At the DFT-r2SCAN level, cubic MoO3Sr (Pm-3m, #221) shows a ΔEf of -2.6 eV/atom. Experiment gives it a formation enthalpy of -2.65 eV/atom (298 K).
According to r²SCAN with HSE06 band edges, a hafnium antisite on the erbium site (HfEr) in orthorhombic Er2HfS5 (Pnma, #62) (remark: 4f levels left out) has a transition level ε(+/0) measured from the VBM of 2.01 eV and a transition level ε(+/0) measured down from the CBM of 0.07 eV.
At the r²SCAN with HSE06 band edges level, a zinc antisite on the magnesium site (ZnMg) in cubic MgS4Zn3 (P-43m, #215) (defect formation energy minimized over growth conditions) (remark: Its formation energy is below zero at every Fermi level, so either the crystal takes up this defect in bulk, or a competing phase that would limit it isn't listed) shows a formation energy in the +2 charge state with the Fermi level at the valence band maximum of 0.34 eV and a formation energy in the 0 charge state with the Fermi level at the valence band maximum of -0.11 eV.
At the r²SCAN with HSE06 band edges level, a sodium vacancy (VNa) in orthorhombic Na2Se3 (Pnma, #62) (defect formation energy minimized over growth conditions) (remark: further charges may be stable) shows a formation energy in the 0 charge state with the Fermi level at the valence band maximum of 0.65 eV and a formation energy in the -1 charge state with the Fermi level at the valence band maximum of 1.06 eV.